DFT results

Formula; Functional; Density of states within about 0.4 eV of the Fermi level [states/eV per atom]
face-centered cubic aluminum; LAK; 0.371